First-principles data

r2SCAN+D3(BJ)-ATM run on Y2SiMoO8 (I-4), ε_biax = -1.2% in the (001) plane finished: strain-induced change in total energy = 3.675 meV atom⁻¹, mean in-plane stress (negative in compression) = -4.321 GPa
PBEsol run on Zn2Ge2P3Sb (C2), -1.2% uniaxial strain along [010] finished: strain-induced change in total energy = 0.767 meV atom⁻¹, applied uniaxial stress (σ > 0 for tension) = -0.940 GPa